Simulation summary

[r2SCAN meta-GGA] tetragonal AgCuPS₄ in I4̄: lattice constant a = 5.931 Å, lattice constant c = 8.607 Å